According to rev-vdW-DF2, atomic O adsorbed on Ru/Si-terminated CsCl-type RuSi(110) precovered with 6.2 CO per nm² (lateral cell area: 0.97 nm²) (remark: this method missed its lab check on clean surfaces) has a formation energy with H2O(g) and H2(g) as reference states of -0.39 eV and an adsorption energy difference from the bare surface (positive if weaker) of -0.16 eV. According to r2SCAN+rVV10//rev-vdW-DF2, SiH3SiH2/CoSi(100) (Co/Si termination, acac precoverage 2.6 × 10¹⁴ cm⁻²) (1.56 nm² cell, acac: acetylacetonate) (remark: the same calculation in rev-vdW-DF2 missed its lab check on clean surfaces; the slab's lower magnetic state isn't used) has a formation energy with SiH4(g) and H2(g) as reference states of -0.90 eV.